Formula, System, Functional, Remark, Result
clean (111) surface of copper, "inhibitor layer of 1-hexyne (bound by BuCCH → C6H9* + ½ H2), slab cell with a surface area of 1.48 nm²", r²SCAN+rVV10, this method missed its lab check on layers' densities and losses, mean reaction energy of the molecules added between 0 and 0.7 per nm² -1.28 eV; mean reaction energy of the molecules added between 0.7 and 1.3 per nm² -1.29 eV; mean reaction energy of the molecules added between 1.3 and 2 per nm² -1.34 eV; mean reaction energy of the molecules added between 2 and 2.7 per nm² -1.33 eV; mean reaction energy of the molecules added between 2.7 and 3.4 per nm² -0.99 eV; mean reaction energy of the molecules added between 3.4 and 4 per nm² -1.04 eV
clean (110) surface of tungsten, "inhibitor layer of octylphosphonic acid (bound by OctPO3H2 → PC8H18O3* + ½ H2), slab cell with a surface area of 1.48 nm²", r²SCAN+rVV10, this method missed its lab check on layers' densities and losses; its electronic state is in doubt, mean reaction energy of the molecules added between 4.7 and 5.4 per nm² -2.39 eV; mean reaction energy of the molecules added between 5.4 and 6.1 per nm² -0.66 eV
"methylated a-SiO2 representing SiOCH, with surface densities of 2.8 nm⁻² for Si-CH3 and 1.4 nm⁻² for OH", "inhibitor layer of HCOOH (bound by HCOOH + OH* → CHO2* + H2O), slab cell with a surface area of 1.45 nm²", HSE06-D3(BJ)//r²SCAN+rVV10, r2SCAN+rVV10 missed its lab check on layers' densities and losses; another form might fill its gaps; one patch of a glass that a learned potential made; the full layer is unfavourable at 200 °C and 100 Pa; the slab may have a lower form, mean reaction energy of the molecules added between 0.7 and 1.4 per nm² 0.55 eV
clean (110) surface of molybdenum, "inhibitor layer of 1-hexyne (bound by BuCCH → C6H9* + ½ H2), slab cell with a surface area of 1.54 nm²", optB88-vdW//r²SCAN+rVV10, r2SCAN+rVV10 missed its lab check on layers' densities and losses, mean reaction energy of the molecules added between 0 and 0.7 per nm² -3.56 eV; mean reaction energy of the molecules added between 0.7 and 1.3 per nm² -3.64 eV; mean reaction energy of the molecules added between 1.3 and 2 per nm² -3.55 eV; mean reaction energy of the molecules added between 2 and 2.6 per nm² -3.49 eV; mean reaction energy of the molecules added between 2.6 and 3.3 per nm² -3.27 eV; mean reaction energy of the molecules added between 3.3 and 3.9 per nm² -3.15 eV
OH-terminated amorphous HfO2 (6.7 OH nm⁻²), "inhibitor layer of hexamethyldisilazane (bound by SiMe3(NHSiMe3) + H* → SiC3H9* + SiC3H11N), slab cell with a surface area of 1.19 nm²", HSE06-D3(BJ)//r²SCAN+rVV10, r2SCAN+rVV10 missed its lab check on layers' densities and losses; one patch of a glass that a learned potential made; this layer may not form, mean reaction energy of the molecules added between 0 and 0.8 per nm² -0.87 eV; mean reaction energy of the molecules added between 0.8 and 1.7 per nm² -1.00 eV; mean reaction energy of the molecules added between 1.7 and 2.5 per nm² -0.66 eV; mean reaction energy of the molecules added between 2.5 and 3.3 per nm² -0.37 eV
clean (111) surface of iridium, "inhibitor layer of aniline (bound by aniline → aniline*), slab cell with a surface area of 1.59 nm²", RPBE//r²SCAN+rVV10, r2SCAN+rVV10 missed its lab check on layers' densities and losses; one more molecule would fit, mean reaction energy of the molecules added between 0.6 and 1.3 per nm² 0.24 eV; mean reaction energy of the molecules added between 1.3 and 1.9 per nm² 1.09 eV
pristine (111) facet of Ag, "ordered monolayer of the thiol C11H24S (R-SH → RS* + ½ H2, R = undecyl)", r²SCAN+rVV10 on rev-vdW-DF2 geometries, "not checked against measurements; without the metal adatoms that real thiolates bind; a small difference, which magnifies errors", "ΔE per added molecule (3.97 → 4.63 molecules/nm², ΔE < 0 favorable) -1.7 eV; ΔE per added molecule (4.63 → 5.56 molecules/nm², ΔE < 0 favorable) -1.5 eV"
clean anatase TiO2(101) surface, "ordered monolayer of the carboxylic acid C5H10O2 (R-COOH → RCOO* + H*, R = butyl, H* on a surface anion)", r²SCAN+rVV10 on rev-vdW-DF2 geometries, "not checked against measurements; a small difference, which magnifies errors", "ΔE per added molecule (2.58 → 3.45 molecules/nm², ΔE < 0 favorable) -1.5 eV"
amorphous MoO3 with 4.1 OH per nm² (a model of molybdenum's native oxide), "inhibitor layer of ethanol (bound by EtOH + OH* → C2H5O* + H2O), 1.46 nm² cell", r²SCAN+rVV10, this method missed its lab check on layers' densities and losses; one patch of a glass that a learned potential made, mean reaction energy of the molecules added between 0 and 0.7 per nm² -0.36 eV; mean reaction energy of the molecules added between 0.7 and 1.4 per nm² -0.19 eV; mean reaction energy of the molecules added between 1.4 and 2 per nm² -0.02 eV; mean reaction energy of the molecules added between 2 and 2.7 per nm² -0.01 eV; mean reaction energy of the molecules added between 2.7 and 3.4 per nm² 0.09 eV; mean reaction energy of the molecules added between 3.4 and 4.1 per nm² 0.42 eV
bare rutile SnO2(110), "ordered monolayer of the phosphonic acid C18H39O3P (R-PO(OH)2 → RPO3H* + H*, R = octadecyl, H* on a surface anion)", r²SCAN+rVV10 on rev-vdW-DF2 geometries, "not checked against measurements; sensitive to the slab's thickness; a small difference, which magnifies errors; at one density or more, not every molecule is bonded to the surface; at one density or more, protons moved, so the layer isn't quite the equation's product; at one density or more, a proton has passed between the heads, so the equation gives their average form", "ΔE per added molecule (3.11 → 4.66 molecules/nm², ΔE < 0 favorable) -2.8 eV"
"TiN(111), with a full layer of O in the places of the next N, and H on one O in three", "inhibitor layer of butylphosphonic acid (bound by BuPO3H2 → BuPO3H2*), 1.62 nm² cell", optB88-vdW//r²SCAN+rVV10, r2SCAN+rVV10 missed its lab check on layers' densities and losses, mean reaction energy of the molecules added between 3.7 and 4.3 per nm² -2.32 eV; mean reaction energy of the molecules added between 4.3 and 4.9 per nm² -1.47 eV; mean reaction energy of the molecules added between 4.9 and 5.5 per nm² -0.12 eV
clean monoclinic ZrO2(-111), "ordered monolayer of the sulfonic acid C18H38O3S (R-SO3H → RSO3* + H*, R = octadecyl, H* on a surface anion)", BEEF-vdW on rev-vdW-DF2 geometries, "not checked against measurements; a small difference, which magnifies errors", "ΔE per added molecule (2.25 → 4.51 molecules/nm², ΔE < 0 favorable) -1.6 eV"
clean α-Al2O3(0001) surface, "ordered monolayer of the thiol C2H6S (R-SH → RS* + H*, R = ethyl, H* on a surface anion)", optB88-vdW on rev-vdW-DF2 geometries, "not checked against measurements; a small difference, which magnifies errors", "ΔE per added molecule (2.56 → 3.41 molecules/nm², ΔE < 0 favorable) -1.7 eV; ΔE per added molecule (3.41 → 5.11 molecules/nm², ΔE < 0 favorable) -1.6 eV"
unfunctionalized Cu2O(111), "ordered monolayer of the sulfonic acid C4H10O3S (R-SO3H → RSO3* + H*, R = butyl, H* on a surface anion)", BEEF-vdW on rev-vdW-DF2 geometries, "not checked against measurements; a non-stoichiometric surface may be more stable; a small difference, which magnifies errors; at one density or more, not every molecule is bonded to the surface; at one density or more, protons moved, so the layer isn't quite the equation's product; at one density or more, includes a rearrangement of the surface", "ΔE per added molecule (3.23 → 4.84 molecules/nm², ΔE < 0 favorable) -0.3 eV"
amorphous Si3N4 with 4.3 NH2 and 4.3 NH per nm², "inhibitor layer of trichloro(propyl)silane (bound by Si(nPr)Cl3 + H* → SiC3H7Cl2* + HCl), 1.16 nm² cell", ωB97M-V//r²SCAN+rVV10, r2SCAN+rVV10 missed its lab check on layers' densities and losses; one patch of a glass that a learned potential made; sensitive to the site; the slab has a lower form, mean reaction energy of the molecules added between 0 and 0.9 per nm² -0.68 eV; mean reaction energy of the molecules added between 0.9 and 1.7 per nm² -0.44 eV; mean reaction energy of the molecules added between 1.7 and 2.6 per nm² -0.14 eV; mean reaction energy of the molecules added between 2.6 and 3.4 per nm² 0.45 eV
bare Ru(0001), "ordered monolayer of the carboxylic acid C12H24O3 (R-COOH → RCOO* + ½ H2, R = 11-hydroxyundecyl)", BEEF-vdW on rev-vdW-DF2 geometries, "not checked against measurements; a small difference, which magnifies errors", "ΔE per added molecule (3.97 → 4.54 molecules/nm², ΔE < 0 favorable) -1.8 eV; ΔE per added molecule (4.54 → 5.29 molecules/nm², ΔE < 0 favorable) -2.6 eV"
bare Pt(111), "inhibitor layer of pyridine (bound by pyridine → C5H4N* + ½ H2), 1.67 nm² cell", optB88-vdW//r²SCAN+rVV10, r2SCAN+rVV10 missed its lab check on layers' densities and losses, mean reaction energy of the molecules added between 0 and 0.6 per nm² -1.38 eV; mean reaction energy of the molecules added between 0.6 and 1.2 per nm² -1.27 eV; mean reaction energy of the molecules added between 1.2 and 1.8 per nm² -1.22 eV; mean reaction energy of the molecules added between 1.8 and 2.4 per nm² -1.08 eV; mean reaction energy of the molecules added between 2.4 and 3 per nm² -1.03 eV; mean reaction energy of the molecules added between 3 and 3.6 per nm² -0.83 eV
"amorphous Si2N2O with surface coverages of 1.7 nm⁻² for NH2, 3.4 nm⁻² for OH and 3.4 nm⁻² for NH", "inhibitor layer of (dimethylamino)trimethylsilane (bound by SiMe3(NMe2) + H* → SiC3H9* + C2H7N), slab cell with a surface area of 1.18 nm²", optB88-vdW//r²SCAN+rVV10, r2SCAN+rVV10 missed its lab check on layers' densities and losses; one patch of a glass that a learned potential made; the slab has a lower form, mean reaction energy of the molecules added between 0 and 0.8 per nm² -1.05 eV; mean reaction energy of the molecules added between 0.8 and 1.7 per nm² -0.92 eV; mean reaction energy of the molecules added between 1.7 and 2.5 per nm² -0.53 eV; mean reaction energy of the molecules added between 2.5 and 3.4 per nm² 0.13 eV
OH-terminated a-WO3 (4.1 OH/nm²) as a model for tungsten native oxide, "inhibitor layer of ethanol (bound by EtOH + OH* → C2H5O* + H2O), slab cell with a surface area of 1.46 nm²", r²SCAN+rVV10, this method missed its lab check on layers' densities and losses; another form might fill its gaps; one patch of a glass that a learned potential made; this layer may not form, mean reaction energy of the molecules added between 2.7 and 3.4 per nm² 0.00 eV; mean reaction energy of the molecules added between 3.4 and 4.1 per nm² 0.23 eV
"native oxide of Co metal (wurtzite CoO(0001) model, 5.7 bridging OH groups per nm²)", "inhibitor layer of butanethiol (bound by BuSH + OH* → C4H9S* + H2O), slab cell with a surface area of 1.40 nm²", rev-vdW-DF2//r²SCAN+rVV10, r2SCAN+rVV10 missed its lab check on layers' densities and losses; this method nearly closes the oxide's gap, mean reaction energy of the molecules added between 0 and 0.7 per nm² -0.94 eV; mean reaction energy of the molecules added between 0.7 and 1.4 per nm² -0.93 eV; mean reaction energy of the molecules added between 1.4 and 2.1 per nm² -0.96 eV; mean reaction energy of the molecules added between 2.1 and 2.8 per nm² -0.92 eV; mean reaction energy of the molecules added between 2.8 and 3.6 per nm² -0.42 eV; mean reaction energy of the molecules added between 3.6 and 4.3 per nm² -1.04 eV
clean C54-TiSi2(001), "inhibitor layer of trimethoxy(propyl)silane (bound by Si(nPr)(OMe)3 → SiC5H13O2* + CH3O*), slab cell with a surface area of 1.57 nm²", r²SCAN+rVV10, this method missed its lab check on layers' densities and losses; sensitive to the site; the slab has a lower form, mean reaction energy of the molecules added between 0 and 0.6 per nm² -2.63 eV; mean reaction energy of the molecules added between 0.6 and 1.3 per nm² -2.70 eV; mean reaction energy of the molecules added between 1.3 and 1.9 per nm² -1.31 eV